DFT results

Crystal; Symmetry; Theory; Result
Ba2Rh5Sb4 (barium rhodium antimonide); Fmmm, #69; r²SCAN; "average QTAIM charge of Ba 1.31 e; average QTAIM charge of Rh -0.62 e; average QTAIM charge of Sb 0.12 e"
RbBeTiTe3 (rubidium beryllium titanium telluride); P21/m, #11; r2SCAN+rVV10; "Te 5p orbital occupancy per atom 4.6; DOS-weighted average of E − EF over occupied Te 5p states -2.88 eV"